DFT results

According to SCAN+rVV10, Fe2NiPd (P4/mmm) has a total magnetic moment per atom of 1.75 μ_B/atom.

According to HISS, WTiCo8Al2 (P3m1) has a total magnetic moment per atom of 1.15 μ_B/atom.

At the GGA-PBEsol level, Cs2KVBr6 (Fm-3m) (spins ferromagnetic) shows a total magnetic moment per atom of 0.20 μ_B/atom.

At the HSE level, Pt2PdFe3 (P3m1) shows a total magnetic moment per atom of 1.81 μ_B/atom.

According to GGA-PBEsol, MnIr2Zn (Fm-3m) (remark: not the ground state) has a total magnetic moment per atom of 0.77 μ_B/atom.

According to r²SCAN, Ta2CrGe3C6 (P3m1) has a total magnetic moment per atom of 0.21 μ_B/atom.

At the GGA-PBEsol level, Ag2MnSO6 (R3) shows a total magnetic moment per atom of 0.30 μ_B/atom.

At the GGA-PBEsol level, CoMn3 (P4/nmm) (remark: doubtful) shows a total magnetic moment per atom of 0.02 μ_B/atom.

According to HISS, Ba2MnS3 (Pnma) (remark: not the ground state) has a total magnetic moment per atom of 0.83 μ_B/atom.

According to r²SCAN, InFeRh4Al2 (P4/mmm) (remark: not the ground state) has a total magnetic moment per atom of 0.56 μ_B/atom.

At the LDA level, NiAg (Pmma) (magnetic ordering: ferromagnetic) shows a total magnetic moment per atom of 0.14 μ_B/atom.

According to HSE, Mg2Fe3Al (R-3m) has a total magnetic moment per atom of 1.28 μ_B/atom.